Simulation summary

With r²SCAN+rVV10, we obtain for GaMe3 adsorbed on hydroxylated monoclinic ZrO2(001), with 7.5 bridging OH per nm² (coverage 0.93 per nm², intact) a shortest bond from adsorbate Ga to surface O of 2.06 Å and a largest change in Ga-C bond length on adsorption of 0.046 Å.